DFT results

(001)-oriented ordered ZnSn0.5Ge0.5P2 surface in I-4, tetragonal
functional: r2SCAN
surface energy: 0.93 J/m2